The reaction Ga(C2H5)3(g) → Ga(C2H5)2* + C2H5* (dissociative adsorption; Ga(C2H5)2 goes to the P atom and C2H5 to the Ga atom) at the two atoms of one dimer (bare Ga and bare P) on clean mixed-dimer GaP(001)-(2×4) surface (lateral cell area of 2.36 nm²) was studied in r2SCAN+rVV10 (remark: not checked against measurements), where its adsorption energy of the reactant before it reacts (negative values mean binding) equals -1.16 eV and its energy change on going from the separated reactants to the product equals -1.61 eV.

Within PBEsol, SrTiO3 (perovskite, 8 f.u. cell, 1 Na in place of Sr, 1 Nb in place of Ti) (one SQS configuration, stress-free cell, SG Cm, axes ordered a ≤ b ≤ c (pseudocubic), single domain, 0 K, fixed strain) (remark: the same calculation in r2SCAN+rVV10 missed its lab check; a very soft mode makes the permittivity uncertain along one axis; the cell is polar, so this may be a frozen ferroelectric's response; omits the quantum motion that keeps real SrTiO3 non-polar) is found to have a mean static dielectric constant ε0 of 138, a static dielectric constant along a of 106, a static permittivity in the b direction of 154 and a c-axis static κ of 154.